Simulation summary

Compound, Symmetry, Case, Method, Result
Cs₃W₂I₉, R3m, -, r2SCAN+rVV10, energy of formation -0.81 eV per atom
YIr₂Ga₂, P4/nmm, -, DFT (PBE), energy of formation -0.70 eV per atom
MgP2O6, I-42m, -, DD-r2SCANH, computed band gap 11.23 eV
IrTeCl, P-3m1, -, r2SCAN+rVV10, net moment 0.00 μB per atom
Au₃Tl₂Te₂, C2/m, -, r2SCAN+rVV10, energy of formation -0.15 eV per atom
Rb₄PdZnSb₂, C2/m, -, HSE06 hybrid DFT, computed band gap 1.64 eV
Ca₂Pd₆Cu₁₁, R-3m, -, r2SCAN meta-GGA, net moment 0.00 μB per atom
VCrNi₄Be₂, P4/mmm, -, r2SCAN meta-GGA, energy of formation -0.28 eV per atom
NaMgSb, P4/nmm, -, r2SCAN+rVV10, net moment 0.00 μB per atom
Cu2HgSnTe4, I-42m, -, HSE06 hybrid DFT, computed least direct gap 0.36 eV
chalcopyrite MnSiP₂, -, -, DFT (PBE), volume 19.2 Å³ per atom
Ba₃SiTeS₄, Pnma, -, HSEsol, computed least direct gap 3.13 eV; computed band gap with spin-orbit coupling 2.99 eV; density 4.24 g/cm³; energy above competing phases 58 meV/atom
Gd2Si2Te, R-3m, -, r2SCAN meta-GGA, net moment 0.00 μB per atom
Mg2Cd3S5, R3m, -, r2SCAN+rVV10, energy of formation -1.13 eV per atom
KPt₄Sn₂, I4/mcm, -, DFT (PBE), energy of formation -0.36 eV per atom
VO, P-6m2, -, r2SCAN+U, computed band gap 1.63 eV
CdNiF₄, P2₁/c, -, r2SCAN+U, density 5.29 g/cm³; energy above competing phases 34 meV/atom
CaCrAs, Pnma, -, r2SCAN meta-GGA, largest atomic moment 3.69 μB; magnetisation 0.00 T; size of the spin polarisation at Fermi level 0.0 %; lead of parallel spins over the best other order -265 meV per magnetic atom
BaLaFe₇, R-3m, transition: Curie, "PBE disordered spins, mean field", mean-field Curie temperature from disordered spins 1398 K
FeNbF₆, P-1, -, r2SCAN meta-GGA, energy of formation -2.92 eV per atom
Rb₂CuTaS₄, Fddd, -, r2SCAN+rVV10, energy given off on taking up O2 5.20 eV per molecule; mass that the first step takes up as O2 6.0 %
Cs₃Pb₃Bi, P2₁/m, -, r2SCAN meta-GGA, density 5.61 g/cm³; cohesive energy 2.25 eV/atom
antiperovskite Mn₃GaC, Pm-3m, no spin, r2SCAN meta-GGA, shear modulus 96 GPa; Young's modulus 257 GPa
Hf₉Re₄Al, P6₃/mmc, -, r2SCAN meta-GGA, density 14.26 g/cm³; cohesive energy 6.81 eV/atom; states at Fermi level 0.551 per eV per atom